DFT results

[DFT-HSE06] InGaZnO4 [P2/m], N on O's site, with its cations ordered, on the O site with 2 Ga + 2 Zn neighbours at a mean 1.99 Å, net spin 2 μB at charge +1 and 1 μB at charge 0, in a metastable form at charge 0 (remark: one charge is never the lowest (negative U); from an extrapolated curve; such barriers missed their lab check, and real ones can be far lower): ΔEb for hole capture, q = 0 (classical, from potential energy curves along the configuration coordinate) = 0.00 eV